Simulation summary

Ba4ZnCd3O4S4 (space group Cm) / DFT (PBEsol) / mean distance from Cd to its nearest neighbour 2.124 Å / mean distance from Zn to its nearest neighbour 1.885 Å